Computed values

Calculations on ordered W0.5Mo0.5O2 in Cmmm, #65 (temperature: 100) with r2SCAN+U (remark: without scattering by spins) yield a lattice thermal conductivity along the most conductive direction at 100 K (BTE, r2SCAN+U) of 343.27 W/m-K, an average lattice thermal conductivity of the isotopically pure crystal at 100 K (BTE, r2SCAN+U) of 237.49 W/m-K, a κ_ph,a (100 K, r2SCAN+U BTE) of 119.27 W/m-K, a b-axis lattice thermal conductivity κ_l at T = 100 K from Boltzmann transport theory at the r²SCAN+U level of 138.69 W/m-K and a phonon thermal conductivity in the c direction at 100 K from the BTE with r2SCAN+U force constants of 343.27 W/m-K.